Computed values

compound  case  functional  remark  length of the shortest tin–nitrogen bond [angstrom]  d_max(Sn–N) [angstrom]  z coordinate relative to the highest non-hydrogen atom of the slab without adsorbate [angstrom]
TiN(111) covered by 2/3 ML O + 1/3 ML OH, both on the N sites that continue the bulk lattice  Sn atom (in C6H20N3Sn, which has no bond to the surface; bonded to 3 N) of reacted Sn(NMe2)4 (split into C6H20N3Sn (with H2 from the slab, with no bond to the surface) and C2H7N (with H from the slab, with no bond to the surface)), coverage 1.08 per nm²  r2SCAN+rVV10  an idealized termination; other products may be lower  2.08  2.47  2.8